{"formula": "Y + Te system (two neutral atoms in free space)", "case": "lowest electronic state found, head-on collision, by centre-of-mass energy", "xc": "scalar-relativistic MP2", "remark": "not checked against measurements", "distance of closest approach r0 at E = 3000 eV [Å]": 0.496}
{"formula": "orthorhombic WB", "case": "r2SCAN structure, axes c < a < b", "xc": "LAK", "ρ₀λ product along a (constant mean free path approximation) [×10⁻¹⁶ Ω m²]": 9.12, "ρλ along the b axis at constant λ [×10⁻¹⁶ Ω m²]": 7.65, "(ρ₀λ)_c, constant mean free path [×10⁻¹⁶ Ω m²]": 5.70, "resistivity-mean free path product ρλ in the constant-λ approximation (from the orientationally averaged conductivity) [×10⁻¹⁶ Ω m²]": 7.22}
{"formula": "the aqueous half-reaction [RuF(OH)2(H2O)3]⁺ + e⁻ ⇌ [RuF(OH)2(H2O)3]", "xc": "r²SCAN-D4/SMD//B3LYP-D4 with 12 explicit outer waters", "remark": "the method's mean absolute error on like measurements is 0.30 V", "E°_red (vs. SHE) [V]": 0.33}
{"formula": "wurtzite Al0.67Sc0.33N with B on 16.7% of the cation sites", "case": "(0001) film at -2% biaxial strain, one quasi-random Al24Sc16B8N48 cell, lowest unconstrained path found for polarization reversal in 48 formula units", "xc": "r2SCAN", "remark": "not checked against measurements", "polarization reversal barrier [meV per formula unit]": 56.3}
{"formula": "wurtzite AlN", "sg": "P63mc, #186", "case": "substitutional P impurity at the Al site, charge -2, atom: P with 2 N at 1.84 to 1.85 Å and 2 Al at 2.54 Å, part of the defect", "xc": "r²SCAN ΔSCF", "remark": "such values missed their lab check, which had only other elements", "ΔEB(P 2p) relative to P_Al (q = +2) [eV]": -6.66, "initial-state component of the P 2p XPS chemical shift, referenced to phosphorus substituting for aluminum in the +2 charge state [eV]": -6.28, "final-state component of the P 2p CLS (vs. P_Al with q = +2) [eV]": -0.38}
{"formula": "gaseous ZnS", "case": "name: zinc monosulfide", "xc": "CCSD(T)//ωB97X-D3(BJ)", "adiabatic electron affinity [eV]": 2.27}
{"formula": "InGaZnO4", "sg": "P2/m, #10", "case": "substitutional Co impurity at the Ga site, Ga and Zn ordered in rows, charge 0, spin 2, about Cs symmetry, nucleus: O with 1 Co at 1.91 Å, 2 Zn at 1.98 Å and 1 Ga at 2.10 Å, 1.91 Å from the atom with the most spin", "xc": "HSE06", "oxygen-17 hyperfine interaction tensor eigenvalue closest to zero [MHz]": -7.67, "intermediate-magnitude principal value of the ¹⁷O hyperfine tensor [MHz]": -14.9, "¹⁷O HFC principal value Aii (greatest in magnitude) [MHz]": -23.7, "core contribution to the ¹⁷O Fermi contact term [MHz]": 5.66}
{"formula": "Ne + Cs system (two neutral atoms in free space)", "case": "lowest electronic state found, head-on collision, by centre-of-mass energy", "xc": "scalar-relativistic PBE0", "remark": "not checked against measurements; the basis may hold a barely bound electron too tightly", "distance of closest approach r0 at E = 3000 eV [Å]": 0.3389}